Simulation summary

Compound  Case  Theory  Remark  Result
Pt dopant on the interfacial Co site of the CoSi₂(001)/Si₀.₅Ge₀.₅(001) contact  1.62×10¹⁴/cm²  HSE06  the contact is strongly strained; an idealized interface; the same calculation in r2SCAN failed its lab check  energy of the impurity replacing Co in the third atomic layer of CoSi₂ with respect to the main interface site 0.00 eV; site energy when replacing cobalt in the interior of CoSi₂, with the main interface site taken as zero -0.23 eV
GeO₂/Ge(111) interface containing F interstitials  1.79×10¹⁴/cm²  HSE06  another sort of site lies lower; a nearly equal site gives another shift; energies inside the insulator are largely the cost of charging the slab; an idealized interface; this method failed its lab check  energy difference, interstitial in the Ge interior minus principal interface site 0.80 eV; E(interstitial at interface) − E(main interface site) -0.03 eV; interfacial substitutional (O site) energy offset from the main interface site -0.48 eV
Sn substituting for Si at the type-A NiSi₂(111)/Si(111) interface  1.95×10¹⁴/cm²  r²SCAN  an idealized interface; this method failed its lab check  site energy when replacing silicon in the interior of NiSi₂, with the main interface site taken as zero 0.74 eV
Na as an interstitial at the interface of SiO2 on Si(001), abrupt model  1.69×10¹⁴ per cm²  HSE06  energies inside the insulator are largely the cost of charging the slab; a lone dopant may differ; an idealized interface; this method failed its lab check  energy difference, interstitial in the Si interior minus principal interface site 2.09 eV; E(interstitial at interface) − E(main interface site) 0.00 eV
Ge→Sn substitution at the NiGe(010)/Ge(001) junction interface  1.55×10¹⁴/cm²  r²SCAN  an idealized interface; this method failed its lab check  site energy when replacing germanium in the interior of NiGe, with the main interface site taken as zero 0.38 eV
interstitial O at the ScSi(010)/Si(001) interface  1.69×10¹⁴/cm²  HSE06  an idealized interface; the same calculation in r2SCAN failed its lab check  energy difference, interstitial in the Si interior minus principal interface site 1.23 eV; E(interstitial at interface) − E(main interface site) 0.00 eV; relative energy of an interstitial in the bulk of ScSi (main interface site as zero) 0.09 eV
interstitial chlorine atom at the interface of AlN grown on (0001)-oriented GaN  2.85×10¹⁴/cm²  HSE06  -  relative energy of an interstitial in the bulk of GaN (main interface site as zero) 0.21 eV; E(interstitial at interface) − E(main interface site) 0.00 eV; relative energy of an interstitial in the bulk of AlN (main interface site as zero) 0.39 eV
B substituting for Si at the type-A NiSi₂(111)/Si(111) interface  1.95×10¹⁴/cm²  r²SCAN  a lone dopant may differ; an idealized interface; this method failed its lab check  site energy when replacing silicon in the interior of NiSi₂, with the main interface site taken as zero 0.69 eV
interstitial O at the Ge/Si(110) interface  1.59×10¹⁴/cm²  r²SCAN  -  energy difference, interstitial in the Si interior minus principal interface site 0.03 eV; E(interstitial at interface) − E(main interface site) 0.00 eV; energy difference, interstitial in the Ge interior minus principal interface site 1.59 eV
V substituting for Si at the SiO₂/4H-SiC(0001) interface  1.74×10¹⁴/cm²  r²SCAN  energies inside the oxide are probably several eV too high; an idealized interface; this method failed its lab check  energy cost of moving the impurity from the main interface site to an Si site deep inside the 4H polytype of SiC 0.78 eV; energy difference between the impurity on an Si site in the fifth atomic layer of 4H-SiC and at the main interface site, E_layer 5 − E_interface 0.78 eV; ΔE for Si-site substitution in atomic layer 3 of 4H-SiC, relative to the main interface site 0.67 eV; relative energy of the substitutional impurity on the Si site in the 1st atomic layer of 4H-SiC (main interface site = 0) 0.00 eV; interfacial substitutional (Si site) energy offset from the main interface site 0.31 eV; site energy when replacing silicon in the interior of SiO₂, with the main interface site taken as zero 0.83 eV
C in place of Si at the interface of SiO2 on Si(110), graded model  1.59×10¹⁴ per cm²  HSE06  energies inside the oxide are probably several eV too high; an idealized interface; this method failed its lab check  ΔE vs. main interface site (Si site, Si interior) 0.45 eV; E_rel (substitutional, Si atomic layer 2, main interface site = 0) 0.00 eV; site energy when replacing silicon in the interior of SiO₂, with the main interface site taken as zero 5.25 eV
As_Ge or As_Si at the Si₀.₅Ge₀.₅/Si(111) interface  1.95×10¹⁴/cm²  HSE06  the alloy is an ordered stand-in  ΔE vs. main interface site (Si site, Si interior) -0.01 eV; E(Si site, 3rd atomic layer of Si) − E(main interface site) 0.00 eV; E_rel (substitutional, Si atomic layer 2, main interface site = 0) 0.02 eV; site energy when replacing germanium in the interior of Si₀.₅Ge₀.₅, with the main interface site taken as zero 0.08 eV
La_Ni at the NiSi₀.₅Ge₀.₅(101̄)/Si₀.₅Ge₀.₅(111) interface  1.88×10¹⁴/cm²  r²SCAN  another sort of site lies lower; a lone dopant may differ; an idealized interface; this method failed its lab check  interfacial substitutional (Ni site) energy offset from the main interface site 0.37 eV; interfacial substitutional (Ge site) energy offset from the main interface site 0.03 eV; solute energy relative to the main interface site (substituted for Ni, second atomic layer on the NiSi₀.₅Ge₀.₅ side) 0.00 eV; site energy when replacing nickel in the interior of NiSi₀.₅Ge₀.₅, with the main interface site taken as zero 3.36 eV; site energy when replacing germanium in the interior of NiSi₀.₅Ge₀.₅, with the main interface site taken as zero 2.66 eV
Al/Si junction, Al(001) on Si(001), with substitutional B on the Si site at the interface  1.69×10¹⁴/cm²  HSE06  the contact is strongly strained; a lone dopant may differ; an idealized interface; the same calculation in r2SCAN failed its lab check  ΔE vs. main interface site (Si site, Si interior) 0.75 eV; E(Si site, 3rd atomic layer of Si) − E(main interface site) 0.44 eV; substitutional impurity energy in the first atomic plane of silicon, referenced to the principal interfacial site 0.00 eV
interfacial Se occupying an Ge-or-Si site in the PtSi(110)/Si₀.₅Ge₀.₅(111) contact  1.25×10¹⁴/cm²  r²SCAN  an idealized interface; this method failed its lab check  site energy when replacing germanium in the interior of Si₀.₅Ge₀.₅, with the main interface site taken as zero 1.74 eV; substitutional impurity energy on the germanium site in the sixth atomic plane of Si₀.₅Ge₀.₅, referenced to the principal interface site 1.58 eV; energy of the impurity replacing Si in the third atomic layer of Si₀.₅Ge₀.₅ with respect to the main interface site 0.91 eV; energy with respect to the main interfacial site when replacing germanium in the first atomic layer of Si₀.₅Ge₀.₅ 0.26 eV; energy with respect to the main interfacial site when replacing silicon in the first atomic layer of PtSi 0.00 eV; solute energy relative to the main interface site (substituted for Si, second atomic layer on the PtSi side) 0.03 eV
Si₀.₅Ge₀.₅/Si(001) interface containing F interstitials  1.69×10¹⁴/cm²  r²SCAN  the alloy is an ordered stand-in  energy difference, interstitial in the Si interior minus principal interface site 0.03 eV; E(interstitial at interface) − E(main interface site) 0.00 eV; relative energy of an interstitial in the bulk of Si₀.₅Ge₀.₅ (main interface site as zero) -0.03 eV
Sn in place of Ga at the interface of Pt(311) on GaN(10-10)  2.02×10¹⁴ per cm²  HSE06  a lone dopant may differ; an idealized interface; the same calculation in r2SCAN failed its lab check on Si and Ge  site energy when replacing gallium in the interior of GaN, with the main interface site taken as zero 2.45 eV; energy of the impurity replacing Ga in the third atomic layer of GaN with respect to the main interface site 1.11 eV; energy with respect to the main interfacial site when replacing gallium in the first atomic layer of GaN 0.00 eV
Si→S substitution at the MoSi₂(110)/Si(001) junction interface  1.12×10¹⁴/cm²  HSE06  a lone dopant may differ; an idealized interface; the same calculation in r2SCAN failed its lab check  ΔE vs. main interface site (Si site, Si interior) 2.10 eV; E(Si site, 3rd atomic layer of Si) − E(main interface site) 0.00 eV; site energy when replacing silicon in the interior of MoSi₂, with the main interface site taken as zero 2.71 eV
Te_Si at the graded SiO₂/Si(001) interface  1.69×10¹⁴/cm²  r²SCAN  another sort of site lies lower; energies inside the oxide are probably several eV too high; a lone dopant may differ; an idealized interface; this method failed its lab check  ΔE vs. main interface site (Si site, Si interior) 0.99 eV; energy for Si-site substitution in the sixth atomic plane of Si with respect to the main interfacial site 1.02 eV; E(Si site, 3rd atomic layer of Si) − E(main interface site) 1.03 eV; E_rel (substitutional, Si atomic layer 2, main interface site = 0) 0.57 eV; substitutional impurity energy in the first atomic plane of silicon, referenced to the principal interfacial site 0.00 eV; interfacial substitutional (O site) energy offset from the main interface site -0.42 eV
Ge on (001)-oriented Si₀.₂₅Ge₀.₇₅ with N occupying Ge or Si lattice sites at the interface  1.59×10¹⁴/cm²  r²SCAN  another sort of site lies lower; the alloy is an ordered stand-in  site energy when replacing germanium in the interior of Si₀.₂₅Ge₀.₇₅, with the main interface site taken as zero 0.01 eV; site energy when replacing silicon in the interior of Si₀.₂₅Ge₀.₇₅, with the main interface site taken as zero 0.10 eV; relative energy of an interstitial in the bulk of Si₀.₂₅Ge₀.₇₅ (main interface site as zero) -1.23 eV; substitutional impurity energy on the germanium site in the sixth atomic plane of Si₀.₂₅Ge₀.₇₅, referenced to the principal interface site 0.02 eV; energy of the impurity replacing Ge in the third atomic layer of Si₀.₂₅Ge₀.₇₅ with respect to the main interface site 0.03 eV; E(interstitial at interface) − E(main interface site) -1.20 eV
B in place of Ge at the interface of TiGe2(010) on Ge(001)  1.24×10¹⁴ per cm²  HSE06  another sort of site lies lower; the contact is strongly strained; an idealized interface; the same calculation in r2SCAN failed its lab check  ΔE vs. main interface site (Ge site, Ge interior) 1.00 eV; E(Ge site, 3rd atomic layer of Ge) − E(main interface site) 0.50 eV; energy with respect to the main interfacial site when replacing germanium in the first atomic layer of TiGe₂ 0.00 eV; site energy when replacing germanium in the interior of TiGe₂, with the main interface site taken as zero 1.89 eV
Si₀.₅Ge₀.₅/Si(110) interface containing O interstitials  1.19×10¹⁴/cm²  HSE06  the alloy is an ordered stand-in  energy difference, interstitial in the Si interior minus principal interface site 0.20 eV; E(interstitial at interface) − E(main interface site) 0.00 eV; relative energy of an interstitial in the bulk of Si₀.₅Ge₀.₅ (main interface site as zero) -0.02 eV
Sb in place of Si at the interface of TiSi(010) on Si(110)  1.59×10¹⁴ per cm²  HSE06  the contact is strongly strained; an idealized interface; the same calculation in r2SCAN failed its lab check  ΔE vs. main interface site (Si site, Si interior) 1.60 eV; E(Si site, 3rd atomic layer of Si) − E(main interface site) 1.22 eV; substitutional impurity energy in the first atomic plane of silicon, referenced to the principal interfacial site 0.00 eV; site energy when replacing silicon in the interior of TiSi, with the main interface site taken as zero 2.49 eV
C in place of Ge or Si at the interface of Si0.5Ge0.5 on Si(111)  1.95×10¹⁴ per cm²  r²SCAN  the alloy is an ordered stand-in  energy with respect to the main interfacial site when replacing silicon in the first atomic layer of Si₀.₅Ge₀.₅ 0.00 eV; site energy when replacing germanium in the interior of Si₀.₅Ge₀.₅, with the main interface site taken as zero 0.13 eV; site energy when replacing silicon in the interior of Si₀.₅Ge₀.₅, with the main interface site taken as zero 0.13 eV
Sn in place of Ge or Si at the interface of NiSi0.5Ge0.5(010) on Si0.5Ge0.5(001)  1.62×10¹⁴ per cm²  r²SCAN  an idealized interface; this method failed its lab check  energy with respect to the main interfacial site when replacing germanium in the first atomic layer of Si₀.₅Ge₀.₅ 0.00 eV; energy of the impurity replacing Ge in the third atomic layer of NiSi₀.₅Ge₀.₅ with respect to the main interface site 0.19 eV; site energy when replacing germanium in the interior of NiSi₀.₅Ge₀.₅, with the main interface site taken as zero 0.35 eV
B substituting for Ge or Si at the Ge/Si(111) heterointerface  1.95×10¹⁴/cm²  HSE06  -  ΔE vs. main interface site (Si site, Si interior) 0.55 eV; substitutional impurity energy in the first atomic plane of germanium, referenced to the principal interfacial site 0.00 eV; E_rel (substitutional, Ge atomic layer 2, main interface site = 0) 0.03 eV; ΔE vs. main interface site (Ge site, Ge interior) -0.12 eV
interfacial Sn occupying an Ge-or-Si site in the Ti₅Si₃(0001)/Si₀.₅Ge₀.₅(111) contact  1.88×10¹⁴/cm²  HSE06  another sort of site lies lower; the contact is strongly strained; an idealized interface; the same calculation in r2SCAN failed its lab check  site energy when replacing silicon in the interior of Si₀.₅Ge₀.₅, with the main interface site taken as zero 0.67 eV; energy of the impurity replacing Si in the third atomic layer of Si₀.₅Ge₀.₅ with respect to the main interface site 0.43 eV; solute energy relative to the main interface site (substituted for Si, second atomic layer on the Si₀.₅Ge₀.₅ side) 0.00 eV; site energy when replacing silicon in the interior of Ti₅Si₃, with the main interface site taken as zero 0.86 eV
interfacial Sb_Si in the C49-TiSi₂(131)/Si(111) contact  1.3×10¹⁴/cm²  HSE06  an idealized interface; the same calculation in r2SCAN failed its lab check  ΔE vs. main interface site (Si site, Si interior) 1.25 eV; E(Si site, 3rd atomic layer of Si) − E(main interface site) 0.34 eV; substitutional impurity energy in the first atomic plane of silicon, referenced to the principal interfacial site 0.00 eV; substitutional impurity energy on the Si site in bulk C49-TiSi₂, relative to the main interface site 1.76 eV
Mg substituting for Ga or In at the In₀.₅Ga₀.₅As/InP(001) interface  1.43×10¹⁴/cm²  HSE06  -  site energy when replacing indium in the interior of InP, with the main interface site taken as zero 0.14 eV; energy with respect to the main interfacial site when replacing indium in the first atomic layer of InP 0.00 eV; solute energy relative to the main interface site (substituted for Ga, second atomic layer on the In₀.₅Ga₀.₅As side) 0.01 eV; site energy when replacing gallium in the interior of In₀.₅Ga₀.₅As, with the main interface site taken as zero -0.07 eV
Si_Ge at the GeO₂/Ge(111) heterointerface  1.79×10¹⁴/cm²  r²SCAN  energies inside the oxide are probably several eV too high; an idealized interface; this method failed its lab check  ΔE vs. main interface site (Ge site, Ge interior) 3.75 eV; energy for Ge-site substitution in the sixth atomic plane of Ge with respect to the main interfacial site 3.74 eV; E(Ge site, 3rd atomic layer of Ge) − E(main interface site) 3.71 eV; substitutional impurity energy in the first atomic plane of germanium, referenced to the principal interfacial site 2.84 eV; interfacial substitutional (Ge site) energy offset from the main interface site 0.00 eV; site energy when replacing germanium in the interior of GeO₂, with the main interface site taken as zero 0.02 eV
Bi in place of Si at the interface of CoSi2(001) on Si(001), with half a plane of Co  1.69×10¹⁴ per cm²  r²SCAN  the contact is strongly strained; an idealized interface; this method failed its lab check  site energy when replacing silicon in the interior of CoSi₂, with the main interface site taken as zero 2.41 eV
Na as an interstitial at the interface of Si on Si0.75Ge0.25(001)  1.66×10¹⁴ per cm²  r²SCAN  the alloy is an ordered stand-in  relative energy of an interstitial in the bulk of Si₀.₇₅Ge₀.₂₅ (main interface site as zero) -0.01 eV; E(interstitial at interface) − E(main interface site) 0.00 eV; energy difference, interstitial in the Si interior minus principal interface site 0.15 eV